Computed values

ZrNbVMn in P4/mmm, 1 + 1 superlattice / r²SCAN / volumetric mass density 7.484 g/cm³ / avg. NN distance rNN 2.654 Å / lattice constant a 4.240 Å / c-axis length 7.157 Å / average distance from Nb to its 13 nearest neighbors 2.865 Å / average distance from V to its 13 nearest neighbors 2.853 Å
ZrTiSe2H2Br2 in R3m, 2 + 2 superlattice / r2SCAN+D3(BJ) / atomic volume 17.9 Å³ per atom
C1 Nb1 Ti1 in P-3m1, (4,4) superlattice / r2SCAN+SOC / electronic DOS in a window of about ±0.4 eV centered on the Fermi energy 0.673 states/eV per atom
Al2 Co1 Pt3 in Cm / r²SCAN / electronic DOS in a window of about ±0.4 eV centered on the Fermi energy 0.494 states/eV per atom / spin polarization ratio near the Fermi energy -34.76 % / largest atomic spin magnetic moment 1.716 μB
Ga1 N1 Y3 in Pm-3m / LDA / electronic DOS in a window of about ±0.4 eV centered on the Fermi energy 0.366 states/eV per atom
N2 W1 in P-6m2 / HSE / volumetric mass density 12.47 g/cm³ / avg. NN distance rNN 1.630 Å / lattice constant a 2.899 Å / c-axis length 3.875 Å / average distance from W to its 6 nearest neighbors 2.080 Å [experiment: N2 W1 (phase not stated): density = 7.7 g/cm³ (298 K)]
Fe2 Ta3 in I4/mmm / PET-OMat-S (machine-learned potential) / formation energy -0.03 eV per atom
Cr1 Mo1 Ni1 in Imma / AM05 / electronic DOS in a window of about ±0.4 eV centered on the Fermi energy 1.161 states/eV per atom
Au2 Fe1 Ga4 Re1 in Pmm2, (1,1) superlattice / GGA-PBEsol / atomic volume 15.3 Å³ per atom
Al2 La1 O6 Y1 in P4/mmm, (2,2) superlattice / r²SCAN / formation energy -3.63 eV per atom
Au3PdIn in P3m1 / r²SCAN / formation energy -0.12 eV per atom
ordered Al₀.₅Ga₀.₅Te in P4/mmm, (1,1) superlattice / HSE (remark: doubtful: it includes the strain energy of another functional's geometry) / formation energy -0.26 eV per atom